Simulation summary

r2SCAN gives Ag$_{4}$TiY in Cmmm, No. 65 a volume of 19.2 Å³/atom.